- WSeTe, isolated sheet, -1.2% in-plane biaxial strain: Stillinger-Weber (force field) energy difference ΔE with respect to the unstrained lattice 3.852 meV per atom, average in-plane stress (tensile positive) -1.579 N/m
- KAuS5 (space group Ibam, orthorhombic), +3.6% shear deformation between [010] and [001]: HSE06@PBE computed minimum direct band gap 2.701 eV
- Li6NBr3 (space group Fm-3m, cubic), external pressure of 8 GPa: HSE06@PBE computed minimum direct band gap 3.723 eV
- ZrPt2Se6 (space group P-3m1, trigonal): PBE+D3(BJ) density of states N(E) averaged over approximately EF ± 0.2 eV 0.155 states/eV per atom
- FePt3B2 (space group Fmm2, orthorhombic): DFT-PBE density of states N(E) averaged over approximately EF ± 0.2 eV 0.708 states/eV per atom, spin polarization near EF -43.66 %, largest atomic spin magnetic moment 2.571 μB
- SnGe2Si3N8 (space group Pm): HSE06@PBE computed energy band gap 4.01 eV
- Ga4AlN5 (space group I-4m2), +0.75% biaxial strain in the (100) plane: GFN1-xTB (tight binding) V/N 12.9 Å³ per atom
- SrLa2ZrO6 (space group P21/c, monoclinic): DFT-PBE average electron effective mass 1.04 m_0